DFT results

[r2SCAN+rVV10] monoclinic Sc15Os5C19 (Cm, No. 8), wavelength: 633, thickness: 10: yellowness (b*) = 1, metric chroma (C*) = 2, solar-weighted absorptance of a planar surface = 53 %, luminous transmittance in daylight (10 nm film) = 29 %, hyperbolic bandwidth = 0.00 eV, difference in %R between polarizations (λ = 633 nm) = 14 points
[DFT-PBEsol] tetragonal Ni2Ir2Pt (I4/mmm, No. 139), wavelength: 633, thickness: 10: yellowness (b*) = 4, metric chroma (C*) = 4, solar-weighted absorptance of a planar surface = 21 %, luminous transmittance in daylight (10 nm film) = 14 %, hyperbolic bandwidth = 0.00 eV, difference in %R between polarizations (λ = 633 nm) = 1 points
[DFT-PBEsol] delta-tungsten monocarbide, wavelength: 633, thickness: 10: yellowness (b*) = -5, metric chroma (C*) = 5, solar-weighted absorptance of a planar surface = 55 %, luminous transmittance in daylight (10 nm film) = 25 %, hyperbolic bandwidth = 0.00 eV, difference in %R between polarizations (λ = 633 nm) = 5 points
[DFT (r2SCAN)] γ-molybdenum monocarbide (P-6m2, No. 187), wavelength: 1240, thickness: 10: yellowness (b*) = -5, metric chroma (C*) = 5, solar-weighted absorptance of a planar surface = 52 %, luminous transmittance in daylight (10 nm film) = 20 %, hyperbolic bandwidth = 0.02 eV, difference in %R between polarizations (λ = 1240 nm) = 14 points
[DFT-PBEsol] rhombohedral Mg2PtAuSnSb (R3m, No. 160), wavelength: 633, thickness: 10: yellowness (b*) = -17, metric chroma (C*) = 18, solar-weighted absorptance of a planar surface = 39 %, luminous transmittance in daylight (10 nm film) = 52 %, hyperbolic bandwidth = 0.00 eV, difference in %R between polarizations (λ = 633 nm) = 7 points